First-principles data

r²SCAN run on TaNb2W intermetallic (Fm-3m) finished: average volume of tantalum atoms by Bader partitioning = 17.5 Å^3, average volume of niobium atoms by Bader partitioning = 15.6 Å^3, average volume of tungsten atoms by Bader partitioning = 20.8 Å^3
r²SCAN run on CaPd2Al10 (Cmcm) finished: average volume of calcium atoms by Bader partitioning = 13.6 Å^3, average volume of palladium atoms by Bader partitioning = 29.2 Å^3, average volume of aluminum atoms by Bader partitioning = 14.5 Å^3